[a mean-field microkinetic model on rev-vdW-DF2 (worse than guessing on published processes)] IrCl3 + O2 + NH3 thermal ALD of Ir on an Ir(111) substrate, reactants dosed in the order listed, doses: 10 Pa for 2 s then 100 Pa for 10 s then 100 Pa for 10 s, with 5 s purges (remark: this model missed its lab check; by-products leave only because the model's crowding weakens their binding; unlimited, CVD-like growth from an endless supply of gas, with solid IrO2 favoured; growth may be false, as a reactant would probably just condense): net per-cycle Ir growth at 300 °C = 24 atoms/nm²
[a mean-field microkinetic model on rev-vdW-DF2 (worse than guessing on published processes)] thermal ALD of IrSi on Si-terminated IrSi(011) (axes b < a < c) from Ir(acac)(CO)2, then SiCl4, then H2, doses: 10 Pa for 2 s then 100 Pa for 10 s then 100 Pa for 10 s, with 5 s purges, acac: acetylacetonate (remark: this model missed its lab check; growth from the precursor alone may be false; the precursor already loosens a ligand as it lands; the model has no sink for the precursor's carbon, so any that stays limits growth; saturation is unsure, as dense layers rebuild the surface; self-limited growth, off the film's composition): net per-cycle Ir growth at 300 °C = 5.8 atoms/nm², net per-cycle Si growth at 300 °C = 0.30 atoms/nm²